Computed values

At the RPBE + transition-state theory with a kT/h prefactor level, a normal As-As bond close to the interface between Al2O3 and the As-terminated GaAs(001) surface (1.0 Å into the GaAs from interface 1, the upper As-terminated (001) face of GaAs against Al2O3, total charge 0, reaction: As-As + NH3 → As-NH2 + H-As) (remark: one path at one site in one model; not checked against measurements) shows a log10 of the zero-point-corrected forward rate per second (at 125 °C) of -7.4 and a log10 of the zero-point-corrected forward rate per second (at 400 °C) of 1.1.
According to DFT-HSE06, a molybdenum dopant on an indium site (Mo_In) in InN (in the q = +3 charge state) (remark: from a small supercell, whose images affect the defect strongly) has a distance from Mo to N (the nearest N) of 1.86 Å, a stretching force constant between Mo and N (the nearest N) of 17.4 eV/Å², a distance from Mo to N (the 2nd to 4th nearest N) of 1.88 Å and a stretching force constant between Mo and N (the 2nd to 4th nearest N) of 15.6 eV/Å².
At the RPBE level, a single Mo adatom at a close-packed step on vicinal Nb(110) (remark: the same calculation in r2SCAN+rVV10 missed its lab check on metal adatoms; the adatom is metastable, as it's lower once it enters or rearranges the surface; the slab's magnetism may be an artefact) shows an adsorption energy at the step's foot, from the free atom (negative if bound) of -5.061 eV.
According to PBEsol on r2SCAN geometries, one impact of a neutral 50 eV Ar atom on amorphous SiO2 bearing 2.1 trimethylsiloxy (OSiMe3) groups and 2.1 OH groups per nm² (incident along the surface normal, on a trajectory passing 1.65 Å from the H atom 1.5 Å above the top and 0.92 Å from the O atom 1.2 Å below the top, substrate at 0 K, at the moment of maximum force on the projectile) (remark: not checked against measurements; one trajectory, not a mean; a learned potential made the glass) has a potential energy (relative to the slab at rest and the projectile far away) of 11.07 eV.